First-principles data

transition-state theory on ωB97M-V//r²SCAN+rVV10 gives the reaction Si-H* + AlMe3 → Si-AlMe2* + CH4 (ligand exchange on a hydrogen-ended surface) on H-terminated Si(100)-(2×1) with one H per dimer atom (surface supercell of 1.18 nm²) (remark: not checked against measurements) a log10 of the rate coefficient in s⁻¹ for crossing the barrier out of the adsorbed state at 300 °C of 1.4 and a log10 of the rate coefficient in s⁻¹ for crossing the barrier out of the adsorbed state at 400 °C of 3.0. transition-state theory on r²SCAN+rVV10 predicts that the reaction N-H* + SiH(NMe2)3 → N-Si(NMe2)3* + H2 (first ligand exchange) on β-Si3N4(0001) terminated with 6.0 NH2 and 6.0 NH groups per nm² (surface supercell of 1.50 nm²) (remark: this method missed its lab check on barriers) has a log10 of the rate coefficient in s⁻¹ for crossing the barrier out of the adsorbed state at 100 °C of -12.2, a log10 of the rate coefficient in s⁻¹ for crossing the barrier out of the adsorbed state at 200 °C of -7.0, a log10 of the rate coefficient in s⁻¹ for crossing the barrier out of the adsorbed state at 300 °C of -3.6 and a log10 of the rate coefficient in s⁻¹ for crossing the barrier out of the adsorbed state at 400 °C of -1.2. transition-state theory on rev-vdW-DF2//r²SCAN+rVV10 predicts that the reaction SiH2Cl* → SiH2* + Cl* (decomposition of an adsorbed fragment; the group's Cl moves to a surface Si atom that is three or more bonds from its site, and its Si atom bonds to a surface Si atom that is two bonds from its site) at the two atoms of one dimer (Si-SiH2Cl and Si-Cl) on otherwise clean Si(001)-2×1 in which one C atom sits in the nearest like top site that has no bond to the site (surface supercell of 2.36 nm²) (remark: r2SCAN+rVV10 missed its lab check on barriers; a state with two lone dangling bonds may have a lower, spin-polarized form) has a log10(k/s⁻¹) at 400 °C of 7.8, a log10(k/s⁻¹) at 600 °C of 8.7, a log10(k/s⁻¹) at 800 °C of 9.3 and a log10(k/s⁻¹) at 1000 °C of 9.7. transition-state theory on HSE06-D3(BJ)//r²SCAN+rVV10 predicts that the reaction GeH2* → GeH* + H* (decomposition of an adsorbed fragment; the group's H moves to a surface Ge atom that is bonded to its site) bridging neighbouring atoms of two dimers in one row (Ge and Ge) on otherwise clean Si(001)-2×1, with its top layer of Ge (2.36 nm² cell) (remark: r2SCAN+rVV10 missed its lab check on barriers; a lower path may exist; the reference surface relaxed to a lower form) has a log10(k/s⁻¹) at 400 °C of 4.9, a log10(k/s⁻¹) at 600 °C of 6.8, a log10(k/s⁻¹) at 800 °C of 8.0 and a log10(k/s⁻¹) at 1000 °C of 8.8. transition-state theory on RPBE//r²SCAN+rVV10 predicts that the reaction Sb (second layer) + Si (top layer) → Sb (top layer) + Si (second layer) (direct exchange between the top two layers; the two bonded atoms swap places directly, with no adatom or vacancy to help) on 2×1 reconstruction of the clean Si(001) surface (surface supercell of 2.36 nm²) (remark: not checked against measurements; a bare dimer is flat rather than buckled in some state; its electronic state is in doubt) has a log10(k/s⁻¹) at 400 °C of 7.9, a log10(k/s⁻¹) at 600 °C of 9.2, a log10(k/s⁻¹) at 800 °C of 10.0 and a log10(k/s⁻¹) at 1000 °C of 10.5. transition-state theory on RPBE//r²SCAN+rVV10 gives the reaction O-Ru(EtCp)* + O3 → O-Ru(EtCpO3)* (oxidant's insertion; following O-H* + Ru(EtCp)(dmpd) → O-Ru(EtCp)* + Hdmpd; the grafted Ru is bonded to one O and one OH of the surface; dmpd = 2,4-dimethylpentadienyl) on α-cristobalite SiO2(101) with 4.9 single silanols per nm² (1.63 nm² cell) (remark: not checked against measurements; a spin crossing wasn't calculated; its electronic state is in doubt; one determinant describes ozone poorly; the surface has already gained unpaired spins) a log10 of the rate coefficient in s⁻¹ for crossing the barrier out of the adsorbed state at 100 °C of 0.7, a log10 of the rate coefficient in s⁻¹ for crossing the barrier out of the adsorbed state at 200 °C of 3.4, a log10 of the rate coefficient in s⁻¹ for crossing the barrier out of the adsorbed state at 300 °C of 5.1 and a log10 of the rate coefficient in s⁻¹ for crossing the barrier out of the adsorbed state at 400 °C of 6.3. transition-state theory on rev-vdW-DF2//r²SCAN+rVV10 predicts that the reaction Sb (adatom) + As (top layer) → Sb (top layer) + As (adatom) (an adatom's exchange into the top layer) on clean 2×1 Si(001) with all top-layer sites occupied by arsenic (surface supercell of 2.36 nm²) (remark: not checked against measurements; a lower path may exist) has a log10(k/s⁻¹) at 400 °C of 3.1, a log10(k/s⁻¹) at 600 °C of 5.3, a log10(k/s⁻¹) at 800 °C of 6.7 and a log10(k/s⁻¹) at 1000 °C of 7.7. transition-state theory on r²SCAN+rVV10 gives the reaction H* + H* → H2(g) (recombinative desorption) at two neighbouring top atoms (Ga-H and Ga-H) on H-covered GaN(0001), with one Al atom in the nearest like top site that isn't bonded to the site (H on three top atoms in four, 1.05 nm² cell) (remark: this method missed its lab check on barriers) a log10(k/s⁻¹) at 700 °C of 1.4, a log10(k/s⁻¹) at 900 °C of 3.7 and a log10(k/s⁻¹) at 1100 °C of 5.3. transition-state theory on r²SCAN+rVV10 predicts that the reaction Ge-H* + TiCl4 → Ge-TiCl3* + HCl (ligand exchange on a hydrogen-ended surface) on H-terminated Ge(100)-(2×1) with one H per dimer atom (surface supercell of 1.28 nm²) (remark: not checked against measurements) has a log10 of the rate coefficient in s⁻¹ for crossing the barrier out of the adsorbed state at 300 °C of 1.6 and a log10 of the rate coefficient in s⁻¹ for crossing the barrier out of the adsorbed state at 400 °C of 3.3. transition-state theory on r²SCAN+rVV10 gives the etch step *AlCl2 + *Cl → AlCl3(g) (the Al is an adatom, and takes Cl from the terrace) on Al(111) with 0.9 Cl per nm² on its terrace (1.10 nm² cell) (remark: not checked against measurements; the products lie above the transition state) a log10(k/s⁻¹) for barrier crossing at 25 °C of 10.7, a log10(k/s⁻¹) for barrier crossing at 250 °C of 11.5 and a log10(k/s⁻¹) for barrier crossing at 600 °C of 11.9. transition-state theory on RPBE//r²SCAN+rVV10 gives the reaction H* + H* → H2(g) (recombinative desorption) at the two atoms of one dimer (Si-H and Si-H) on otherwise clean 2×1 Si0.75Ge0.25(001) (surface supercell of 2.41 nm²) (remark: r2SCAN+rVV10 missed its lab check on barriers; one random arrangement of the alloy) a log10(k/s⁻¹) at 400 °C of -3.2, a log10(k/s⁻¹) at 600 °C of 0.6, a log10(k/s⁻¹) at 800 °C of 3.0 and a log10(k/s⁻¹) at 1000 °C of 4.7. transition-state theory on rev-vdW-DF2//r²SCAN+rVV10 gives the reaction P (adatom) + Si (top layer) → P (top layer) + Si (adatom) (an adatom's exchange into the top layer) on clean 2×1 surface of pseudomorphic Si0.5Ge0.5(001) with the Si in-plane lattice parameter (in-plane strain −2.0%) (surface supercell of 2.36 nm²) (remark: not checked against measurements; one random arrangement of the alloy) a log10(k/s⁻¹) at 400 °C of 6.8, a log10(k/s⁻¹) at 600 °C of 8.2, a log10(k/s⁻¹) at 800 °C of 9.1 and a log10(k/s⁻¹) at 1000 °C of 9.8. transition-state theory on r²SCAN+rVV10 gives the etch step *Al + *NH2 + HF(g) + H2O(g) → *Al-F + H2O(g) + NH3(g) (HF turning NH2 into NH3, with H2O as the proton's relay) on NH2/NH3-terminated AlN(0001) (3:1 ratio, all topmost Al sites occupied) (in-plane cell area of 1.00 nm²) (remark: not checked against measurements; the polar slab has an unscreened field) a log10 of the rate constant of crossing the barrier in s⁻¹ (from an intermediate, 25 °C) of -14.6, a log10 of the rate constant of crossing the barrier in s⁻¹ (from an intermediate, 250 °C) of -2.9 and a log10 of the rate constant of crossing the barrier in s⁻¹ (from an intermediate, 600 °C) of 3.2. transition-state theory on r²SCAN+rVV10 gives the reaction O-HfI3* + H2O → O-HfI2(OH)* + HI (co-reactant's ligand exchange; following O-H* + HfI4 → O-HfI3* + HI; the grafted Hf is bonded to two O and one OH of the surface) on hydroxylated m-HfO2(-111) with 2.3 terminal and 2.3 bridging OH groups per nm² (surface supercell of 1.31 nm²) (remark: this method missed its lab check on barriers; the barrier may be largely the molecule's release from another site; the products lie above the transition state) a log10 of the rate coefficient in s⁻¹ for crossing the barrier out of the adsorbed state at 100 °C of -3.8, a log10 of the rate coefficient in s⁻¹ for crossing the barrier out of the adsorbed state at 200 °C of -0.1, a log10 of the rate coefficient in s⁻¹ for crossing the barrier out of the adsorbed state at 300 °C of 2.3 and a log10 of the rate coefficient in s⁻¹ for crossing the barrier out of the adsorbed state at 400 °C of 4.0. transition-state theory on RPBE//r²SCAN+rVV10 predicts that the etch step *MoO + *O → MoO2(g) (the Mo is an adatom, and takes O from the terrace) on O-covered Mo(110) (3.6 O atoms per nm² on the terrace) (cell area 1.12 nm²) (remark: not checked against measurements; the products lie above the transition state) has a log10(k/s⁻¹) for barrier crossing at 25 °C of 7.6, a log10(k/s⁻¹) for barrier crossing at 250 °C of 10.0 and a log10(k/s⁻¹) for barrier crossing at 600 °C of 11.3. transition-state theory on r²SCAN+rVV10 gives the reaction O-H* + SnMe(NMe2)3 → O-SnMe(NMe2)2* + HNMe2 (first ligand exchange) on wurtzite ZnO(0001) with a bridging hydroxyl coverage of 5.6 OH/nm² (surface supercell of 1.08 nm²) (remark: this method missed its lab check on barriers; the polar slab has an unscreened field) a log10 of the rate coefficient in s⁻¹ for crossing the barrier out of the adsorbed state at 100 °C of 10.2, a log10 of the rate coefficient in s⁻¹ for crossing the barrier out of the adsorbed state at 200 °C of 10.7, a log10 of the rate coefficient in s⁻¹ for crossing the barrier out of the adsorbed state at 300 °C of 11.0 and a log10 of the rate coefficient in s⁻¹ for crossing the barrier out of the adsorbed state at 400 °C of 11.3. transition-state theory on rev-vdW-DF2//r²SCAN+rVV10 predicts that the reaction HfCl4 → HfCl3* + Cl* (dissociative adsorption) on bare hexagonal La2O3(0001) (1.20 nm² cell) (remark: r2SCAN+rVV10 missed its lab check on barriers; a lower path may exist; the saddle may be that of another motion) has a log10 of the rate coefficient in s⁻¹ for crossing the barrier out of the adsorbed state at 100 °C of 4.3, a log10 of the rate coefficient in s⁻¹ for crossing the barrier out of the adsorbed state at 200 °C of 6.0, a log10 of the rate coefficient in s⁻¹ for crossing the barrier out of the adsorbed state at 300 °C of 7.1 and a log10 of the rate coefficient in s⁻¹ for crossing the barrier out of the adsorbed state at 400 °C of 7.9. transition-state theory on RPBE//r²SCAN+rVV10 gives the reaction OH* + MeSO3H → O3SMe* + H2O (surface group's replacement) on hydroxylated rutile SnO2(110) with terminal OH at 4.7 nm⁻² and bridging OH at 4.7 nm⁻² (surface supercell of 1.29 nm²) (remark: not checked against measurements; sensitive to the slab's thickness) a log10[k(300 °C)/s⁻¹], starting from an intermediate of 5.7. transition-state theory on ωB97M-V//r²SCAN+rVV10 gives the reaction O-H* + O-GaMe2* → (O)2GaMe* + CH4 (later ligand exchange; following O-H* + GaMe3 → O-GaMe2* + CH4; the grafted Ga is bonded to one O and one OH of the surface) on hydroxylated α-Al2O3(0001), with 15.3 bridging OH per nm² (1.37 nm² cell) (remark: r2SCAN+rVV10 missed its lab check on barriers) a log10(k/s⁻¹) at 100 °C of -5.0, a log10(k/s⁻¹) at 200 °C of -1.1, a log10(k/s⁻¹) at 300 °C of 1.4 and a log10(k/s⁻¹) at 400 °C of 3.2. transition-state theory on r²SCAN+rVV10 gives the ligand transfer F* + GaCl3 → Cl* + GaFCl2, which hands Cl to the added Al atom (originally bonded to 5 F) on α-AlF3(01-12) with one added AlF3 unit (1.92 nm² cell) (remark: this method missed its lab check on barriers; a higher saddle may lie on the way; a lower path may exist; the barrier may be largely the molecule's release from another site; the products lie above the transition state) a log10 of the unimolecular rate constant in s⁻¹ at 150 °C, adsorbed state to transition state of -10.9, a log10 of the unimolecular rate constant in s⁻¹ at 250 °C, adsorbed state to transition state of -6.2 and a log10 of the unimolecular rate constant in s⁻¹ at 350 °C, adsorbed state to transition state of -3.0. transition-state theory on rev-vdW-DF2//r²SCAN+rVV10 gives the etch step *WO2 + *Cl → WO2Cl(g) (the W is an adatom, and takes Cl from the terrace) on W(110) with 0.9 Cl per nm² on its terrace (1.13 nm² cell) (remark: not checked against measurements; a higher saddle may lie on the way; the products lie above the transition state) a log10(k/s⁻¹) for barrier crossing at 25 °C of -3.0, a log10(k/s⁻¹) for barrier crossing at 250 °C of 3.8 and a log10(k/s⁻¹) for barrier crossing at 600 °C of 7.5. transition-state theory on HSE06-D3(BJ)//r²SCAN+rVV10 predicts that the reaction Si2H6(g) → SiH3* + SiH3* (dissociative adsorption) at the two atoms of one dimer (bare Si and bare Si) on Si(001) 2×1 surface, H-terminated away from the reaction site, with one Ga atom in the nearest top-layer site of the same kind not bonded to the reaction site (no H on Ga, 2.36 nm² surface cell) (remark: r2SCAN+rVV10 missed its lab check on barriers) has a log10 of the rate coefficient in s⁻¹ for crossing the barrier out of the adsorbed state at 800 °C of 9.2 and a log10 of the rate coefficient in s⁻¹ for crossing the barrier out of the adsorbed state at 1000 °C of 9.7. transition-state theory on rev-vdW-DF2//r²SCAN+rVV10 predicts that the reaction Br* + H* → HBr (ligand's removal by adsorbed hydrogen; following HBr → Br* + H*) on uncovered Ru(0001) surface (surface supercell of 1.01 nm²) (remark: not checked against measurements; the products lie above the transition state) has a log10(k/s⁻¹) at 100 °C of -15.7, a log10(k/s⁻¹) at 200 °C of -9.3, a log10(k/s⁻¹) at 300 °C of -5.1 and a log10(k/s⁻¹) at 400 °C of -2.2. transition-state theory on ωB97M-V//r²SCAN+rVV10 predicts that the ligand transfer F* + Hhfac → hfac* + HF, which hands hfac to a top Hf atom (originally bonded to 6 F) on HfF4 surface with (100) orientation (cell area 1.52 nm²) (remark: r2SCAN+rVV10 missed its lab check on barriers; the products lie above the transition state) has a log10 of the unimolecular rate constant in s⁻¹ at 150 °C, adsorbed state to transition state of 6.5, a log10 of the unimolecular rate constant in s⁻¹ at 250 °C, adsorbed state to transition state of 7.7 and a log10 of the unimolecular rate constant in s⁻¹ at 350 °C, adsorbed state to transition state of 8.5. transition-state theory on ωB97M-V//r²SCAN+rVV10 gives the reaction O-Ga(NMe2)2* + H2O → O-Ga(NMe2)(OH)* + HNMe2 (co-reactant's ligand exchange; following O-H* + Ga(NMe2)3 → O-Ga(NMe2)2* + HNMe2; the grafted Ga is bonded to one O and one OH of the surface) on OH-covered a-InGaZnO4 with 6.9 OH nm⁻² (surface supercell of 1.16 nm²) (remark: r2SCAN+rVV10 missed its lab check on barriers; a higher saddle may lie on the way; a lower path may exist; one patch of a glass that a learned potential made) a log10 of the rate coefficient in s⁻¹ for crossing the barrier out of the adsorbed state at 300 °C of 6.7 and a log10 of the rate coefficient in s⁻¹ for crossing the barrier out of the adsorbed state at 400 °C of 7.6. transition-state theory on r²SCAN+rVV10 predicts that the reaction B (second layer) + Ge (top layer) → B (top layer) + Ge (second layer) (direct exchange between the top two layers; the two bonded atoms swap places directly, with no adatom or vacancy to help) on 2×1 reconstruction of the clean Ge(001) surface (surface supercell of 2.56 nm²) (remark: not checked against measurements; a bare dimer is flat rather than buckled in some state) has a log10(k/s⁻¹) at 300 °C of -4.9, a log10(k/s⁻¹) at 400 °C of -2.1 and a log10(k/s⁻¹) at 500 °C of -0.1. transition-state theory on RPBE//r²SCAN+rVV10 gives the etch step *RhF3 + *F → RhF4(g) (the Rh is an adatom, and takes F from the terrace) on Rh(111) with 4.0 F per nm² on its terrace (0.99 nm² cell) (remark: not checked against measurements; a higher saddle may lie on the way; its electronic state is in doubt; r2SCAN+rVV10's magnetism here may be an artefact; the products lie above the transition state) a log10(k/s⁻¹) for barrier crossing at 25 °C of 5.6, a log10(k/s⁻¹) for barrier crossing at 250 °C of 8.7 and a log10(k/s⁻¹) for barrier crossing at 600 °C of 10.3. transition-state theory on r²SCAN+rVV10 gives the reaction H* + H* → H2(g) (recombinative desorption) at neighbouring atoms of two dimers in one row (Si-H and Si-H) on H-covered Si(001)-2×1, with one As atom just under the site (2.36 nm² cell) (remark: this method missed its lab check on barriers) a log10(k/s⁻¹) at 400 °C of 1.8, a log10(k/s⁻¹) at 600 °C of 4.4, a log10(k/s⁻¹) at 800 °C of 6.1 and a log10(k/s⁻¹) at 1000 °C of 7.3.